{"compound": "alpha-quartz SiO2", "system": "interstitial silver atom, charge 0, spin 1/2, about C2 symmetry, nucleus: O with 2 Si at 1.61 to 1.71 Å, 2.58 Å from the atom with the most spin, mean of 2 alike", "method": "HSE", "remark": "this charge is never the stable one", "Fermi contact hyperfine coupling a_iso of ¹⁷O [MHz]": -119, "anisotropic ¹⁷O hyperfine coupling constant b (A∥ = a + 2b) [MHz]": -22.3, "C_Q(¹⁷O) [MHz]": -4.96, "quadrupole asymmetry parameter": 0.38, "net unpaired spin inside the atomic Voronoi polyhedron [electrons]": 0.144, "integrated s spin density inside the atomic PAW sphere [electrons]": 0.013}
{"compound": "monoclinic HfO2", "space_group": "P21/c", "system": "complex formed by a carbon dopant on an oxygen site and a fluorine dopant on an oxygen site, charge +2, spin 1/2, on the O site with 3 Hf at a mean 2.08 Å and the O site with 3 Hf at a mean 2.08 Å, about C1 symmetry, nucleus: O with 4 Hf at 2.09 to 2.23 Å, 2.68 Å from the atom with the most spin", "method": "HSE", "Fermi contact hyperfine coupling a_iso of ¹⁷O [MHz]": -5.73, "anisotropic ¹⁷O hyperfine coupling constant b (A∥ = a + 2b) [MHz]": -2.10, "C_Q(¹⁷O) [MHz]": -0.91, "quadrupole asymmetry parameter": 0.42, "net unpaired spin inside the atomic Voronoi polyhedron [electrons]": 0.015, "integrated s spin density inside the atomic PAW sphere [electrons]": 0.001}